MgNb₂B₆ [P6/mmm] was studied in BEEF-vdW, where its DOS near E_F (about ±0.2 eV) equals 0.166 states/eV per atom.

Within PBEsol+SOC, Ti₃CuZn₂ [P4/mmm] is found to have a DOS near E_F (about ±0.2 eV) of 1.228 states/eV per atom, a maximum atom-resolved spin moment of 0.251 μB and a maximum absolute m_orb over all atomic sites of 0.005 μB.

Within WC, ScTiMo₄ [F4̄3m] is found to have a DOS near E_F (about ±0.2 eV) of 0.794 states/eV per atom.

aluminium diboride [P6/mmm] was studied in SOGGA, where its DOS near E_F (about ±0.2 eV) equals 0.123 states/eV per atom.

Within LDA+U, BaLu₂O₃ [P3̄m1] is found to have a DOS near E_F (about ±0.2 eV) of 0.370 states/eV per atom.

Within GGA-PBEsol, Hf2NbAlC4 [Pmmm] is found to have a DOS near E_F (about ±0.2 eV) of 0.138 states/eV per atom, an arithmetic mean of the Voigt and Reuss shear moduli of 169.4 GPa, a Young's modulus (Voigt–Reuss–Hill average) of 412.6 GPa, a Poisson's ratio (Hill) of 0.218, a longitudinal acoustic velocity (polycrystalline average) of 7.006 km/s and a polycrystalline transverse sound velocity of 4.208 km/s.

BaSrAg₂Zn₂ [P3̄m1] was studied in r2SCAN+SOC (remark: doubtful), where its DOS near E_F (about ±0.2 eV) equals 0.623 states/eV per atom.

LaCuAl₃ [I4mm] (lattice fixed to that of LaAuAl₃) was studied in optB88-vdW, where its DOS near E_F (about ±0.2 eV) equals 0.312 states/eV per atom.